Simulation summary

r2SCAN+rVV10 predicts that Li2Mg2Te3 in R-3m, No. 166 has a formation energy of -1.03 eV per atom. r²SCAN gives Cu20Ge19O30 in P2/m, No. 10 a formation energy of -1.08 eV per atom. r2SCAN+rVV10 predicts that Li2GeN2 in I-42d, No. 122 has a formation energy of -0.61 eV per atom. r²SCAN predicts that TiFeAl2 in P4/mmm, No. 123 has a formation energy of -0.29 eV per atom.